Compound; System; Method; Remark; Quadrupole coupling C_Q of ¹⁷O [MHz]
a-InGaZnO4 at a low density of 5.24 g/cm³; "O atom (bonded to 3 In and 1 Ga; 3.50 Å from the defect) at an O vacancy (charge +2; the missing O was bonded to 2 Ga and 1 Zn; nearest metals Zn at 2.3 Å, Ga at 2.5 Å, Ga at 2.7 Å, In at 3.3 Å and Ga at 3.8 Å)"; LAK on r²SCAN geometries; "such values missed their lab check; a learned potential made the glass; includes a lasting rearrangement of the glass"; -2.33